Compound	Case	Theory	Remark	Intrinsic Ec from the steepest slope of the path (forward) [MV/cm]	Intrinsic coercive field for backward switching, from the steepest slope of the energy path [MV/cm]
polar orthorhombic (Pca21) Hf0.5Zr0.5O2 with Sc on 6.25% of the cation sites and compensating vacancies on 1.56% of the O sites	(001) film at +3% biaxial strain, one quasi-random Hf15Zr15Sc2O63 cell, uniform polarization reversal with oxygen crossing the cation planes, through Pbcm	DFT (PBEsol)	the same calculation in r2SCAN+rVV10 missed its lab check; real films switch at far lower fields	16.0	15.7